Calculated properties

When the (11-20) facet of HfBaO2 (R3m) (7.3 Å thick) is calculated with GGA-PBEsol, the E_vac − EF is 2.3 eV.
When a 2D sheet of Sn2Ge2Te5Se3 is calculated with GGA-PBEsol (remark: doubtful), the E_vac − EF is 5.0 eV.